[RPBE ΔSCF on r²SCAN+rVV10 geometries] bare Al(111), Pt atom (in C3H9Pt; bonded to 3 C, and to 4 Al of the surface) of reacted Pt(MeCp)Me3 (split into C3H9Pt (on Al) and C6H7 (on Al)), coverage 0.91 per nm² (remark: its lab check passed, but had no case like this; its calibration, in a metal, may not carry over; other products may be lower; less sure for a transition metal in a compound): EB(Pt 4f7/2) (EF = 0, calibrated to one experimental line) = 72.69 eV
[r2SCAN] amorphous In-Ga-Zn oxide (In:Ga:Zn = 1:3:6), O atom (bonded to 4 Zn at 1.92 to 2.10 Å), defect-free, quenched sample 5 (remark: such values missed their lab check; a learned potential made the glass): ¹⁷O quadrupole coupling C_Q (eQV_zz/h) = -1.64 MHz, η (EFG) = 0.80
[harmonic transition-state theory on optB88-vdW//rev-vdW-DF2] the reaction HI* → H* + I* on Si-terminated PtSi(011) (axes b < a < c) precovered with 6.3 I per nm², 1.58 nm² cell (remark: the same calculation in rev-vdW-DF2 missed its lab check on clean surfaces' barriers; the surface itself rearranges): log10 of the forward rate coefficient in s⁻¹ at 200 °C = 2.1, log10 of the forward rate coefficient in s⁻¹ at 300 °C = 3.7, log10 of the forward rate coefficient in s⁻¹ at 400 °C = 4.9, log10(k_rev/s⁻¹) at 300 °C, per site at unit coverages = 6.0, log10 of the reactive sticking coefficient at 300 °C, neglecting site blocking by the layer = -8.4
[r²SCAN+rVV10] alpha-cristobalite SiO2 (101) surface carrying 4.9 × 10¹⁴ single silanols/cm², band of the O-H stretch of weakly hydrogen-bonded OH bonded to Si (one mode per cell) at the reacting site before the step Al-O-H* + Hf(NMe2)4 → Al-O-Hf(NMe2)3* + HNMe2 (earlier: AlMe3 monomer binds at O-H and loses Me as CH4, then H2O replaces the grafted group's Me with OH, releasing CH4 (twice)), cell area 1.6 nm² (remark: such values missed their lab check in r2SCAN+rVV10; rough for a hydrogen-bonded group): anharmonicity-corrected wavenumber (Morse model) = 3581 1/cm
[r²SCAN on HSE06 geometries] monoclinic ZrO2 in P21/c, Ge on Zr's site next to Hf on Zr's site, charge +1, spin 1/2, about C1 symmetry, nucleus: Zr with 7 O at 2.03 to 2.22 Å, 2.22 Å from the atom with the most spin (remark: the isotropic part is numerically unsure by about 3 MHz; the isotropic part lacks core polarization; in a test radical the isotropic part was over 25% off the all-electron value): isotropic hyperfine parameter a for zirconium-91 = 8.63 MHz
[r²SCAN+rVV10] wurtzite GaN with 4.17% Ca and 4.17% Ge on the cation sublattice, zero external stress, random alloy modelled by one Ga44Ca2Ge2N48 SQS: Ga effective coordination number = 4.0, mean Ga bond length = 1.946 angstrom, Ca effective coordination number = 4.0, mean Ca bond length = 2.231 angstrom, Ge effective coordination number = 4.0, mean Ge bond length = 1.879 angstrom
[r²SCAN+rVV10] amorphous CaMgSi2O6, reaction Ca-O + NH3 → Ca-NH2 + H-O of one molecule with one Ca-O bond, lowest found in a search over such bonds (remark: barely checked against measurements; a learned potential made the glass; probably about 0.2 eV too low, to judge by coupled cluster on molecules; the search is unsure in glasses with a metal; the attacked bond doesn't fully break): ΔE‡ (relative to the separated gas molecule and glass) = 0.60 eV
[r²SCAN+rVV10 on rev-vdW-DF2 geometries] H-passivated Si(111) surface with one H per top-layer Si, ordered monolayer of the alkene C13H24 (Si-H* + R-CH=CH2 → Si-CH2CH2R*, R = undec-10-enyl), molecules packed at 3.91 per nm², 2 to a cell (remark: not checked against measurements): monolayer formation energy per molecule from the uncoated substrate and the vapor (negative values favorable) = -2.33 eV
[rev-vdW-DF2] unmodified nickel (111), ordered monolayer of the alkyne C14H26 (R-C≡CH → RCC* + ½ H2, R = dodecyl), molecules packed at 5.5 per nm², 2 to a cell (remark: this kind of calculation missed its lab check): adlayer thickness from the outermost atom of the uncoated surface to that of the adsorbates, disregarding hydrogen = 16.1 angstrom
[rev-vdW-DF2] Mo(110) (clean), band of the O-H stretch of OH bonded to three Mo (one mode per cell) at the reacting site after the step H2O → OH* + H* (H2O dissociates at a bond to H), cell area 1.1 nm² (remark: not checked against measurements; the product may have lower forms): IR intensity per cell from the dynamic dipole normal to the surface = 33 km/mol
[PBE0-D3(BJ)/SMD//B3LYP-D4] aqueous-phase hydrolysis of the Ge-O linkage by water in the Ge(OH)-OGeOH cluster representing GeO, microsolvated by 3 additional waters, in pure water, associative channel (remark: this method missed its lab check): ΔG‡ at 25 °C (maximum rise in G from the reactants or any prior minimum) = 26.2 kJ/mol, log10 of the per-bond transition state theory rate in s⁻¹ at 25 °C in pure H2O = 8.2
[r2SCAN] arsenic substituting for a threefold-coordinated silicon atom bonded to three nitrogen atoms close to the interface of SiO2 on Si3N4, 6.8 Å into the a-Si3N4 from interface 1 (remark: one site in one model; not checked against measurements): passivation reaction energy (negative if exothermic) exchanging atoms with grey As and Si (Fermi level at mid-gap of amorphous Si3N4) = 2.58 eV
[HSE06 on r²SCAN geometries] a-In–Ga–Zn–O with cation ratio In:Ga:Zn = 4:1:1, In atom (bonded to 6 O; 2.68 Å from the defect) at interstitial H (charge -1; as a hydroxyl; nearest metals In at 2.6 Å, In at 2.6 Å, In at 2.7 Å, Ga at 3.1 Å and In at 3.1 Å) (remark: such values missed their lab check, which had only other elements; a learned potential made the glass; metals trap two of the electrons, and in HSE06 such forms are almost never as stable as charge +1; includes a lasting rearrangement of the glass): ¹¹⁵In nuclear quadrupole coupling constant (C_Q) = 185 MHz
[r2SCAN] interstitial H in non-crystalline In-W oxide of metal ratio In:W = 14:1, mean over sites, EF = E_CBM, vs. ½H2 (remark: a learned potential made the glass; not checked against measurements; single trapped electrons weren't searched, and may be lower in hybrids): ΔEf (charge +1) = -1.10 eV, formation energy E_form at net charge -1, using only hydride-type structures at net charge -1 = 1.45 eV
[r2SCAN] a-InGaO (In:Ga = 1:2), O atom (bonded to 1 In and 2 Ga; 2.54 Å from the defect) at interstitial H (charge -1; as H on metal; nearest metals Ga at 1.6 Å, Ga at 2.2 Å, Ga at 2.6 Å, In at 2.8 Å and Ga at 3.1 Å) (remark: not checked against measurements; a learned potential made the glass; usually not the lowest form at this charge; without the cell's charged background, about 0.2 eV higher per unit of positive charge; with the core hole its sign may differ): initial-state chemical shift of the O 1s binding energy from its mean in the defect-free film = -0.27 eV, initial-state chemical shift of the O 1s XPS binding energy from the same atom's defect-free value = -0.04 eV
[LAK on r²SCAN geometries] a-GaZnO (Ga:Zn = 1:1), H atom (neighbours Ga at 1.62 Å (which has 3 O), Ga at 2.10 Å (4 O); nearest O at 2.53 and 2.68 Å) at an O vacancy holding one H (charge +1; as H on metal; the missing O was bonded to 2 Ga and 2 Zn; nearest metals Ga at 1.8 Å, Ga at 2.1 Å, Zn at 2.4 Å, Zn at 2.4 Å and Zn at 3.5 Å) (remark: such values missed their lab check, which had only other elements; a learned potential made the glass): nuclear quadrupole coupling constant C_Q of ²H = 0.077 MHz, η (EFG) = 0.04
[r²SCAN+rVV10] B3-type ZnO with cation-site occupancies of 4.17% Li and 4.17% Sc, zero external stress, random alloy modelled by one Zn44Li2Sc2O48 SQS: Zn effective coordination number = 4.0, mean Zn bond length = 1.965 angstrom, Sc effective coordination number = 4.0, mean Sc bond length = 1.982 angstrom, Li effective coordination number = 3.9, mean Li bond length = 1.957 angstrom
[B3LYP-D4/C-PCM] the third intermediate in the aqueous cleavage of the B-N bond of B(NH2)2-NHB(NH2)2 (a cluster model of boron nitride) by H3PO4, 3 further explicit waters, etchant at 1 mol/L, associative path; at this point: adduct: B–N(leaving group) distance = 1.597 angstrom, new-bond length d(B–O) = 1.457 angstrom, angle θ between the newly formed bond and the bond to the leaving group (LG) = 111 °
[HSE06 on r²SCAN+rVV10 geometries] antipolar orthorhombic (Pbca) HfO2 doped with 6.25 cat.% Sn, epitaxially strained to the (001) plane of the polar phase at -2% biaxial strain, in its own lowest-energy orientation, single Hf30Sn2O64 SQS (remark: not checked against measurements): theoretical energy gap (counting any defect levels) = 5.65 eV
[HSE06] β-gallia, P substitutional on O, O site with Ga coordination number 3 and average bond distance 1.91 Å, supercell moment 0 μB for charge +1, 1 μB for charge 0, metastable atomic arrangement for charge +1 (remark: a lower electronic state was found; one charge is never the lowest (negative U); the host also self-traps holes; such energies were too low in their lab check): classical (Franck-Condon) emission energy for radiative hole capture at charge 0 = 0.83 eV
[r2SCAN] W(110)/a-Al2O3/W(110) stack with 6.2 extra O atoms per nm², W atom (bonded to 1 O at 2.24 Å and 10 W at 2.65 to 3.28 Å; bonded to the added W; in the electrode's outer plane) at W on Al's site (2.4 Å into the amorphous Al2O3 from the electrode's outer plane) in a stack (remark: one small model of the interface; the stack has a lower, rebuilt form; includes a wider rearrangement of the stack): q_Bader(W) in the ground state = 0.39 e
[LDA] Lu-doped polar orthorhombic ZrO2 (Pca2₁) with Lu on 6.25% of cation sites and charge-compensating vacancies on 1.56% of O sites, biaxially strained (-2%) (111) film, single Zr30Lu2O63 SQS, coherent polarization reversal, O-crossing path through Pbcm (cation planes traversed) (remark: not checked against measurements): ferroelectric switching barrier = 120.2 meV per formula unit, total energy change on polarization reversal with the dopant configuration frozen = 6.4 meV per formula unit, half the switched polarization along c = 67.0 μC cm⁻²
[r2SCAN] La,P-codoped polar orthorhombic Hf0.5Zr0.5O2 (Pca2₁) with 3.12% La and 3.12% P on the cation sites, 0 GPa, one Hf15Zr15LaPO64 quasirandom supercell, spatially uniform +P to −P switching, tetragonal pathway (remark: not checked against measurements): ferroelectric switching barrier = 32.8 meV per formula unit, total energy change on polarization reversal with the dopant configuration frozen = -8.8 meV per formula unit, half the switched polarization along c = 39.6 μC cm⁻²
[r2SCAN] HfO2 in Pca21, Sr on Hf's site, net spin 1 μB at charge -1 and 0 μB at charge -2 (remark: one charge is never the lowest (negative U); this method missed its lab check): (2-/-) double acceptor level above the valence band = 0.43 eV, (2-/-) double acceptor level below the conduction band = 4.50 eV